## GaN, pair made of substitutional Mn on the Ga site and a N interstitial, charge +1, spin 2, about Cs symmetry, nucleus: Ga with 4 N at 1.94 to 1.96 Å, 3.17 Å from the atom with the most spin, mean of 2 alike
r2SCAN on HSE06 geometries results
remark: a state with opposed spins is lower; not HSE06's ground state
⁶⁹Ga quadrupole coupling constant: 6.86 MHz
N↑ − N↓ in the atom's Voronoi cell: 0.010 electrons